r²SCAN+rVV10 predicts that Li$_{4}$CdIn$_{3}$ (space group P-4m2, No. 115) has a calculated band gap of 0.00 eV. HSE06 predicts that AgCuGa$_{2}$Te$_{2}$Se$_{2}$ (space group C2, No. 5) (temperature: 300) has a HSE06 BTE lattice thermal conductivity κ$_{L}$ in the best-conducting direction at room temperature of 2.32 W/(m K), a directionally averaged lattice thermal conductivity κ$_{L}$ of the isotopically pure crystal at room temperature from the HSE06 phonon BTE of 2.07 W/(m K), a fractional four-phonon scattering rate Γ$_{4}$/Γ$_{tot}$ of heat-carrying phonons at room temperature from the HSE06 Boltzmann transport equation (BTE) of 17.1 %, a thermal-conductivity-weighted median phonon mean free path at room temperature from HSE06 BTE calculations of 90.7 nm, a HSE06 lattice thermal conductivity in the a direction at room temperature from the phonon BTE of 1.87 W/(m K) and a lattice thermal conductivity κ$_{b}$ at room temperature from HSE06 BTE calculations of 1.99 W/(m K). DD-RSH-CAM with spin-orbit coupling gives Ba(ClO$_{4}$)$_{2}$ (barium perchlorate) (space group Fddd, No. 70) a calculated band gap of 11.15 eV. r²SCAN predicts that KSrP (space group Pnma) has a κ$_{L}$ along a at room temperature (BTE, r2SCAN) of 1.50 W/(m K), a component of the lattice thermal conductivity tensor along b at room temperature (DFT-r2SCAN, BTE) of 2.12 W/(m K), a c-axis lattice thermal conductivity at room temperature from the Boltzmann transport equation with r2SCAN of 2.07 W/(m K), a phonon MFP at 50% of cumulative κ$_{L}$ at room temperature from the Boltzmann transport equation with r2SCAN of 14.7 nm, a direction-averaged phonon thermal conductivity of the isotopically pure crystal at room temperature from the Boltzmann transport equation with r2SCAN of 1.91 W/(m K) and a 4-phonon to total scattering rate ratio for heat-carrying modes (phonon BTE, r2SCAN, 300 K) of 14.0 %. r²SCAN gives Ca$_{3}$Cu$_{2}$Ge$_{3}$ (space group Cmcm, No. 63) a shear elastic modulus of 44 GPa and a Young's modulus of elasticity of 108 GPa. r²SCAN+rVV10 gives Sb4Te3Se3 (space group Cm) a shear elastic modulus of 20 GPa and a Young's modulus of elasticity of 50 GPa. r²SCAN predicts that CuNb$_{2}$CS$_{2}$ (space group P3m1, No. 156) has a bulk modulus B$_{0}$ of 164 GPa. r²SCAN gives Tl$_{2}$Se$_{3}$ (thallium(III) selenide) (space group Cc, No. 9) a V/N of 29.8 Å³/atom. r²SCAN predicts that Sr$_{2}$Mg$_{3}$H$_{10}$ (space group C2/m, No. 12) has a total magnetic moment per atom of 0.00 Bohr magnetons per atom. HSE06 predicts that AgIn5S8 (space group F-43m) has a total magnetic moment per atom of 0.00 Bohr magnetons per atom. r²SCAN+DMFT at 600 K with J = 1.2 eV and a fixed double counting gives LiMnN$_{2}$ (space group I-42d, No. 122) (j: 1.2, double counting: fixed, bands: r2scan, kelvin: 600) a resistivity change with the assumed scattering rate scaled by 0.1 of 7 % and an electronic thermal conductivity κ$_{e}$ in the paramagnetic state at 600 K from DMFT of 5.2 W/(m K). Meep, on r²SCAN gives Pr$_{2}$BiO$_{2}$ (space group I4/mmm, No. 139) a WGP extinction ratio at 365 nm of 11.8 dB and a wire-grid transmission for the passed polarisation at 365 nm of 78 %. HSE06 predicts that Zn2GeS4 (space group I-42m) has a HSE06 conduction-band complexity factor of 0.9, a m$_{e}$* (HSE06, lightest direction) of 0.30 m_e, a HSE06 electron effective mass along the heaviest direction of 0.40 m_e, a min[E$_{CB2}$(k) − E$_{CB1}$(k)] for k near the CBM (HSE06) of 0.69 eV, an assured electron Fermi-surface complexity factor N$_{v}$*K* at the HSE06 level of 0.9 and an assured electron density-of-states effective mass (HSE06) of 0.31 m_e. r²SCAN, for the best-conducting or the mean polarisation gives Ca3CuON2 (space group P4/mmm) an energy of the first plasmon for the polarisation of highest conductivity or averaged over polarisations of 1.32 eV. r²SCAN predicts that Lu$_{3}$Sb$_{2}$S (space group P-3m1, No. 164) has a total magnetic moment per atom of 0.00 Bohr magnetons per atom. r²SCAN+rVV10 gives In5SnSb3Te (space group C2221) an enthalpy of formation of -0.20 eV atom⁻¹. r²SCAN with the gap of HSE06, with independent particles predicts that stannite-type copper magnesium tin selenide has a k$_{film}$(248 nm) of 1.66 and a n (film, λ = 248 nm) of 2.57. r²SCAN with the gap of HSE06, with independent particles gives Sr$_{3}$InIrO$_{6}$ (space group R-3c, No. 167) (gap: HSE06, wavelength: 285, period: 100, width: 30, height: 150) a n (film, λ = 285 nm) of 2.46 and a k$_{film}$(285 nm) of 0.44. Boltzmann equation in PET-MAD, on a structure that the potential relaxed and DFT didn't predicts that BeTe (beryllium telluride) (space group F-43m, No. 216) (temperature: 300) has a mean lattice thermal conductivity κ$_{L}$ at room temperature (BTE, machine learning potential) of 74.89 W/(m K), a BTE-calculated κ$_{latt}$ in the direction of easiest heat flow at room temperature (ML interatomic potential) of 74.89 W/(m K), a Boltzmann-transport lattice thermal conductivity κ$_{l}$ along the poorest-conducting direction at room temperature from a machine-learned force field of 74.89 W/(m K), a max-to-min anisotropy ratio of the phonon thermal conductivity at room temperature from BTE calculations with a machine-learned force field of 1.00, an average lattice thermal conductivity without isotope scattering at room temperature from the Boltzmann transport equation with a machine-learned interatomic potential of 122.83 W/(m K) and an average fractional linewidth Γ/ω at room temperature from the phonon BTE with an ML potential of 0.30 %. at 1064 nm, r²SCAN carried to HSE06's gap by Miller's rule predicts that Hf3GeO8 (space group I-42m) has a largest second-harmonic d coefficient for all-parallel polarisations at a fundamental wavelength of 1064 nm of 2.28 pm/V, an orientationally averaged second-order non-linear coefficient d for a 1064 nm pump of 1.67 pm/V and a phase-matched figure of merit d_eff²/n³ at 1064 nm of 0.25 pm²/V². r²SCAN predicts that Ag$_{2}$InAlSe$_{4}$ (space group I-4, No. 82) has a lattice contribution to the thermal conductivity at room temperature, maximized over direction (Boltzmann equation, r2SCAN functional) of 0.69 W/(m K). HSE06 predicts that Ca$_{3}$Ga$_{2}$Hf$_{2}$SiO$_{12}$ (space group I4$_{1}$/acd, No. 142) has an enthalpy of formation of -3.05 eV atom⁻¹. AMSET without the carriers' screening of phonons (r²SCAN's bands fitted to HSE06's, with spin-orbit coupling) gives arsenopyrite-type RuSbTe (space group P2$_{1}$/c, No. 14) a μ$_{e}$ (AMSET, 600 K) of 17 cm²/Vs, an AMSET power factor at 600 K and optimal electron doping of 44.5 μW/(cm K²), an n-type Seebeck coefficient S (10¹⁹ cm⁻³, 600 K, AMSET) of -527 uV/K, a ZT at optimal n-type doping (T = 600 K, assumed κ$_{L}$) of 1.28, an AMSET electron mobility along the second-best axis at 600 K of 14 cm²/Vs and a polar optical phonon scattering rate of electrons in the pure crystal at 600 K of 69.4 per ps. r²SCAN gives CaSn(BO3)2 (space group R-3) a shear elastic modulus of 64 GPa and a Young's modulus of elasticity of 165 GPa. r²SCAN's bands fitted to HSE06's (with spin-orbit coupling) gives chalcostibite copper antimony disulfide (temperature: 600, bands: hse06, doping: 19) a HSE06+SOC band gap of the bands used (negative for band overlap) of 1.60 eV. r²SCAN predicts that Ni$_{2}$CrSe$_{4}$ (space group C2/m, No. 12) has a V/N of 18.0 Å³/atom. AMSET without the carriers' screening of phonons (r²SCAN's bands fitted to HSE06's, with spin-orbit coupling) predicts that AsS$_{2}$ (space group P2$_{1}$, No. 4) has a μ$_{e}$ (AMSET, 600 K) of 14 cm²/Vs, an AMSET power factor at 600 K and optimal electron doping of 9.9 μW/(cm K²), an n-type Seebeck coefficient S (10¹⁹ cm⁻³, 600 K, AMSET) of -396 uV/K, a ZT at optimal n-type doping (T = 600 K, assumed κ$_{L}$) of 0.37, an AMSET electron mobility along the second-best axis at 600 K of 5 cm²/Vs and a polar optical phonon scattering rate of electrons in the pure crystal at 600 K of 149.5 per ps. r²SCAN predicts that the (201) surface of HfZrC (space group C2/m) has an E$_{surf}$ of 1.98 J m⁻². r²SCAN predicts that Mn$_{3}$Fe$_{3}$Ga$_{2}$ (20-21) (space group P-6m2, No. 187) has an E$_{surf}$ of 1.65 J m⁻². r²SCAN predicts that Hf$_{6}$ON$_{2}$ (space group P-31m, No. 162) has a total magnetic moment per atom of 0.00 Bohr magnetons per atom. the RPA on the rivals' mixture (on r²SCAN's orbitals) gives Ti$_{4}$SiN$_{3}$ (space group P6$_{3}$/mmc, No. 194) a RPA energy relative to competing phases of 17 meV per atom. Meep, on r²SCAN+rVV10 gives KHgAs (space group P6$_{3}$/mmc, No. 194) a WGP extinction ratio at 248 nm of 16.8 dB and a wire-grid transmission for the passed polarisation at 248 nm of 41 %.